Calculated properties

Q: What does r2SCAN meta-GGA give for the (310) surface of Ti4ON in I41md?
A: The specific surface energy is 2.26 J/m².

Q: What does r2SCAN meta-GGA give for the (401) facet of Be15PtSe16 in C2/m, no. 12 (remark: perhaps lowered by a distortion)?
A: The specific surface energy is 0.11 J/m².

Q: What does r2SCAN meta-GGA give for the (001) facet of NaSrSiTe3 in C2/m, no. 12?
A: The specific surface energy is 0.20 J/m².

Task: estimate the r2SCAN+rVV10 result for the (100) surface of Sb2SeS2 in C2/m.
Answer: specific surface energy 0.17 J/m²

Q: What does DFT-LDA give for the (0001) facet of YThBeAl2Si3 in P3m1, no. 156?
A: The specific surface energy is 1.06 J/m².

Task: estimate the r2SCAN meta-GGA result for the (001) facet of ordered Ta0.4Nb0.6Re in P4/mmm, no. 123.
Answer: specific surface energy 3.45 J/m²

Q: What does r2SCAN meta-GGA give for the (132) surface of MgSiO3 post-perovskite in Cmcm?
A: The specific surface energy is 0.95 J/m².

Q: What does r2SCAN meta-GGA give for the (110) facet of Sr4NiOsO8 in Cmmm, no. 65?
A: The specific surface energy is 0.92 J/m².

Q: What does r2SCAN meta-GGA give for the (111) facet of Pb2TiO4 in P42/mbc, no. 135?
A: The specific surface energy is 0.51 J/m².

Task: estimate the r2SCAN meta-GGA result for the (001) facet of ordered WGe1.5Si0.5 in P-4m2, no. 115.
Answer: specific surface energy 1.78 J/m²

Q: What does r2SCAN meta-GGA give for the (20-21) facet of Os3B4 in P63/mmc, no. 194?
A: The specific surface energy is 2.97 J/m².

Task: estimate the r2SCAN+rVV10 result for the (310) surface of AgBi2O2(PO4) in Pna21.
Answer: specific surface energy 0.70 J/m²

Q: What does r2SCAN meta-GGA give for the (110) surface of Be8Ge8BiP15 in P1 (remark: may be polar)?
A: The specific surface energy is 1.10 J/m².

Q: What does r2SCAN meta-GGA give for the (001) facet of Ca3Mg21Mn4O32 in Cmmm, no. 65?
A: The specific surface energy is 0.90 J/m².

Task: estimate the r2SCAN meta-GGA result for the (110) facet of La3Al5O12 in Ia-3d, no. 230 (remark: may be polar).
Answer: specific surface energy 1.80 J/m²

Task: estimate the r2SCAN meta-GGA result for the (311) facet of ZrSb2O7 in C2/c, no. 15 (remark: may be polar).
Answer: specific surface energy 1.22 J/m²